Simulation summary

ωB97M-V//r²SCAN+rVV10 gives the reaction CH3* + H* → CH4(g) (recombinative desorption) at two bonded surface atoms (In-CH3 and N-H) on otherwise unpassivated InN(11-20) surface (cell cross-section 1.40 nm² parallel to the surface) (remark: not checked against measurements; the surface rearranged as it relaxed) a reaction energy (to the separated products) of 1.20 eV, a reaction energy (to the adsorbed products, before desorption) of 0.88 eV and a desorption energy of the gaseous product of 0.32 eV. RPBE//rev-vdW-DF2 predicts that adsorbed C2H5 splitting into adsorbed CH3 and CH2 on θ-CuAl2(101) (Al/Cu-terminated) (remark: not checked against measurements) has a reaction energy (each species adsorbed separately) of 0.54 eV. RPBE//rev-vdW-DF2 predicts that Me-amd ligand loss from AlH(Me-amd)* to give AlH* and Me-amd* on RuAl(110) with Al/Ru termination (Me-amd: N,N'-dimethylacetamidinate) (remark: this method puts whole depositions too far uphill) has a reaction energy (each species adsorbed separately) of 1.30 eV. rev-vdW-DF2 predicts that the reaction HfI* → Hf* + I* on Hf/N-terminated HfN(100) (remark: this method puts whole depositions too far uphill) has a reaction energy (each species adsorbed separately) of 0.52 eV. rev-vdW-DF2 gives SiH* dissociation to H* and Si* on the Ir(100) surface (remark: not checked against measurements) a reaction energy (each species adsorbed separately) of -0.14 eV. optB88-vdW//rev-vdW-DF2 gives the reaction Ni(CH3NC(CH3)NCH2)(Me-amd)* → Ni(Me-amd)* + CH3NC(CH3)NCH2* on Al-terminated NiAl(100) (Me-amd: N,N'-dimethylacetamidinate) (remark: this method puts whole depositions too far uphill) a reaction energy (each species adsorbed separately) of -0.58 eV. r²SCAN+rVV10 predicts that the etch step HBr(g) → Br (on 3 Ni) + H (on 3 Ni) (HBr breaking its H-Br bond) on Ni(111) at zero adsorbate coverage (simulation cell with a 0.83 nm² cross-section parallel to the surface) (remark: not checked against measurements) has a reaction energy (from the separated reactants to the product) of -2.47 eV. RPBE//rev-vdW-DF2 gives the elementary step Pt(CH3)(CO)* + * → Pt(CO)* + CH3* on Pt(111) (remark: this method puts whole depositions too far uphill) a reaction energy (each species adsorbed separately) of -0.15 eV. HSE06-D3(BJ)//r²SCAN+rVV10 with a CCSD(T) cluster correction gives the etch step (*O)2SiF2 + HCl(g) + NH3(g) → (*O)SiClF2 + *OH + NH3(g) (HCl breaking the Si-O back bond, with NH3 as the proton's relay) on α-quartz SiO2(0001) slab at a geminal hydroxyl coverage of 9.7 OH/nm² (computational cell spanning 1.44 nm² in the surface plane) (remark: not checked against measurements) a reaction energy (from the separated reactants to the separated products) of 0.77 eV and a reaction energy (from the separated reactants to the adsorbed products, before desorption) of 0.30 eV. RPBE//rev-vdW-DF2 gives the reaction Al(MeCp)* → Al* + (MeCp)* on Al-terminated D023-ZrAl3(110) (remark: this method puts whole depositions too far uphill) a reaction energy (each species adsorbed separately) of 0.08 eV. optB88-vdW//rev-vdW-DF2 gives the reaction SiH4* → SiH3* + H* on Si-terminated tetragonal MoSi2(112) precovered with 3.6 (Cp) per nm² (1.65 nm² of surface per periodic cell) (remark: not checked against measurements; the layer rearranges into a higher form than its reference, and a lower one may exist; the search may have missed a lower arrangement of the layer) a reaction energy (each species adsorbed separately) of -0.05 eV. RPBE//rev-vdW-DF2 predicts that the bond-breaking step that turns adsorbed CH3CCC into adsorbed CH2CCC plus hydrogen adatom on Co/Si-terminated CoSi2(110) (remark: not checked against measurements) has a reaction energy (each species adsorbed separately) of 0.50 eV. PBE0-D3(BJ) on r²SCAN+rVV10 geometries gives the reaction La-O + H2 → La-H + H-O of one molecule with one La-O bond in amorphous-phase La2Si2O7 (one representative site: d(La–O) = 2.64 Å, attacked La neighbors 8 O, leaving O neighbors 1 Si + 3 La, ∠La–O–X = 94°, 98°, 113° from this bond) (remark: the same calculation in r2SCAN+rVV10 missed its lab check on reaction energies; a learned potential made the glass; other bonds change too; the search is unsure in glasses with a metal; the attacked bond doesn't fully break) a reaction energy (from the free gas and the empty glass, negative if favourable) of 1.28 eV. ωB97M-V//r²SCAN+rVV10 with a CCSD(T) cluster correction predicts that the etch step (*Si)2(*SiH)Si(OH) + HBr(g) → (*Si)2SiBr(OH) + *SiH2 (HBr breaking the Si-Si dimer bond) on Si(100)-(2×1):H,OH in which every dimer carries one OH and one H and every OH sits on the same side of the row (simulation cell with a 1.18 nm² cross-section parallel to the surface) (remark: not checked against measurements; the surface is metastable, as it has a lower form) has a reaction energy (from the separated reactants to the product) of -1.09 eV. RPBE//rev-vdW-DF2 gives the reaction NH3* → NH2* + H* on Rh(211) precovered with 1.7 (MeCp) per nm² (1.78 nm² cell) (remark: not checked against measurements; the layer has a lower arrangement that the search missed) a reaction energy (each species adsorbed separately) of -0.45 eV. r²SCAN+rVV10//rev-vdW-DF2 gives the formation of Mo(PF3)5* and NH2* from Mo(NH2)(PF3)5* on the Mo/N-terminated (001) facet of β-phase Mo2N (remark: this method puts whole depositions too far uphill) a reaction energy (each species adsorbed separately) of -1.66 eV.